At the r2SCAN meta-GGA level, trigonal tungsten molybdenum nitride WMoN₂ (P3m1, trigonal) (+1% biaxial strain in the (0001) plane) shows a DOS within ~0.4 eV of EF of 0.370 states/eV per atom.
At the DFT (PBEsol) level, hcp Al (P63/mmc) (+1% biaxial strain in the (0001) plane, other dimensions held) shows a wavenumber of the lowest-lying optical phonon at the Brillouin zone centre (negative if imaginary) of 138.5 1/cm.